Calculated properties

## transition state for diffusion of B into the stepped Mo(321) surface, 1.8 B atoms per nm², between the lowest-energy surface and subsurface (depth ≤ 2.15 Å) sites
rev-vdW-DF2 results
frozen-host vibration frequency of the boron atom for the softer of its two modes transverse to the path: 507 cm⁻¹
higher of the two B vibrational frequencies perpendicular to the path (host atoms fixed): 741 cm⁻¹